Simulation summary

At the PBE level, monoclinic Al3Ga2InP6 in Cm shows a directionally averaged hole effective mass (harmonic mean) of 0.270 m_e, a modulus of rigidity (Hill average) of 45.03 GPa, a Hill Young's modulus E_H of 113.0 GPa, an ω_max(Γ) of the simulation cell of 418.1 1/cm and a formation energy referenced to the R3m phases of GaAlP2 and InAlP2 of -1.616 meV per atom.
At the PW91 level, the (1 0 0) surface plane of B27 titanium monosilicide (6.5 Å film) (remark: doubtful) shows a mean density of states in a window of roughly ±0.2 eV centred on E_F of 0.566 states/eV per atom.
According to PBEsol, the (0 1 0) surface plane of orthorhombic lithium tantalate in Cmcm (11.3 Å film) has a calculated E_g of 0.00 eV. In experiments on bulk LiTaO3 (R3c), the band gap is 4.7 eV.
At the PBE+D3 level, an atomically thin sheet of hexagonal indium monotelluride in P63/mmc (1 layer) shows a cleavage energy of 0.26 J/m2.
According to r2SCAN, trigonal MgMnMo2N4 in P-3m1 has a unit cell dimension a of 2.908 angstrom and a lattice constant c of 10.97 angstrom.
According to PBE, the (1 0 0) surface plane of orthorhombic ordered PtGe0.5Si0.5 in Pmn21 (5.5 Å film) has a specific surface energy of 1.21 J/m2.
At the PBEsol level, a neutral Ge vacancy defect (Vac_Ge) in monoclinic GeN4Si2 in P21/m (28-atom cell) shows a mean outward relaxation of the nearest neighbours around the defect of 0.074 angstrom and a maximum host-atom displacement Δr_max of 0.137 angstrom.
At the r2SCAN+rVV10 level, trigonal ordered HgS0.5Se0.5 in P3m1 shows a calculated HOMO-LUMO gap of 0.000 eV.
According to PET-OMAD-S (machine-learned potential), Cl incorporated on the S sublattice (Cl_S) (4-fold site) in Chevrel-phase lanthanum molybdenum sulfide (1 in 16) has a ΔE_sub of 0.54 eV.
According to PBEsol, the (10-10) surface plane of hexagonal germanium telluride in P63/mmc (7.4 Å film) (remark: doubtful: the gap is so narrow that the bands may be crossed or inverted) has a calculated E_g of 0.05 eV. When bulk GeTe (R3m) is measured, the optical gap is 0.8 eV (crystalline, approximate absorption edge, probably Burstein-shifted above the true gap).
According to PBE, the (11-20) surface plane of rhombohedral AsHg2I in R3m (4.5 Å film) has a valence band maximum below the vacuum level of 5.41 eV.
According to HSE06@PBE, a neutral Ga vacancy defect (Vac_Ga) (site 2 of 2) in trigonal AlGa5N6 in P31m (36-atom cell) has a calculated largest E_g near the Fermi energy of 1.416 eV, a calculated HOMO-LUMO gap of 0.450 eV, a net spin magnetisation per cell of 2.998 Bohr magnetons and a largest single-site spin moment (m_max) of 0.242 Bohr magnetons.